At the r²SCAN ΔSCF on r²SCAN+rVV10 geometries level, a surface Cu atom (bonded to 9 Cu, and to I of the adsorbate; level with the adsorbate-free surface's top heavy atom; one of 8 alike) beside reacted GaI3 (split into GaI (on Cu) and 2 × I (on Cu)) on bare Cu(111) (coverage 1.14 per nm²) (remark: its lab check passed, but had no case like this; other products may be lower) shows a Cu 2p3/2 binding energy (referenced to the Fermi level, calibrated to one measured line) of 932.70 eV, a XPS chemical shift of Cu 2p3/2 from the substrate component of -0.10 eV, an initial-state contribution to the Cu 2p3/2 core-level shift relative to the substrate peak of -0.24 eV and a Cu 2p3/2 XPS shift due to final-state effects, measured from the substrate's own peak of 0.14 eV.
At the PBEsol ΔSCF on r²SCAN+rVV10 geometries level, a surface Cu atom (bonded to 2 O; 0.7 Å below the adsorbate-free surface's top heavy atom) beside reacted SiHMe3 (split into C3H9Si (on O) and OH (with O from the slab, with no bond to the surface)) on clean Cu2O(111) (surface coverage 0.81 nm⁻²) (remark: its lab check passed, but had no case like this; another termination may be more stable; the surface is metastable, as it has a lower form; includes a rearrangement of the slab; its calibration, in a metal, may not carry over; other products may be lower; less sure for a transition metal in a compound) shows a Cu 2p3/2 binding energy (referenced to the vacuum level of the adsorbate-free surface, calibrated to one measured line) of 937.71 eV.